DFT results

Calculations on Ir4La2GeAs3 in P-4m2 with DFT (r2SCAN) yield a volume-normalized absorption cross section of a small nanosphere in water (400–700 nm) of 14 μm²/μm³ and a volume-normalized absorption cross section of a small nanosphere in water (700–1350 nm) of 6.5 μm²/μm³.
With DFT (r2SCAN), we obtain for Pd3Cu2Au8 in P2/m an average Bader charge of Pd of 0.07 e, an average Bader charge of Cu of 0.37 e and an average Bader charge of Au of -0.12 e.
With DFT (r2SCAN), we obtain for Ca2PtAuAl4 in Amm2 a lightness in the CIE L*a*b* color space of 75, a CIE a* of -1, a b* value of -2 and a CIELAB chroma C* of 2.
With r2SCAN+rVV10, we obtain for magnesium fluorosulfate in P-3 a m* of holes parallel to the (001) plane of 9.4 m_0.
With DFT (r2SCAN), we obtain for Ag3PdSr4 in Pmm2 a ħω_p of 3.80 eV, a √⟨v_F²⟩ of 5.82 ×10⁵ m/s, a resistivity–mean free path product (ρλ) of 20.9 ×10⁻¹⁶ Ω m², a smallest intraband plasma frequency of 2.96 eV, a Drude plasma energy (maximum over directions) of 4.63 eV and a ρ_0λ along the best axis of 14.6 ×10⁻¹⁶ Ω m².
With DFT (r2SCAN), we obtain for Cu2PdMg8 in C2/m a worst-axis resistivity scaling figure of merit ρ_0 × λ of 14.9 ×10⁻¹⁶ Ω m².
With DFT (r2SCAN), we obtain for Zn4RuY2 in P4/nmm a V/N of 18.0 Å^3/atom.
With r2SCAN+rVV10 shifted to the HSE06 gap, we obtain for AcTeF in P6_3/mmc a long-wavelength limit of the optical refractive index n_∞ of 2.45, a high-frequency dielectric constant of 6.01, a refractive index at a wavelength of 589 nm of 2.66, a long-wavelength Δn of 0.152, a birefringence value (Δn) at λ = 589 nm of 0.133 and a photon energy at which the direct absorption coefficient reaches 1 μm⁻¹ of 2.24 eV.